| Compound | Space group | Theory | Total magnetic moment per atom [μ_B/atom] |
|---|---|---|---|
| I4SrZn | Pnma | r2SCAN+rVV10 | 0.00 |